formula, symmetry, system, method, remark, isotropic ²⁷Al hyperfine coupling a [MHz], axial ²⁷Al hyperfine coupling b (A∥ = a + 2b) [MHz]
alpha-Al2O3, R-3c, "C on Al's site next to interstitial H, charge -1, spin 1/2, about C1 symmetry, nucleus: Al with 6 O at 1.84 to 2.13 Å, 3.08 Å from the atom with the most spin", r2SCAN on HSE06 geometries, this charge is never the stable one; the isotropic part lacks core polarization, 12.5, 1.42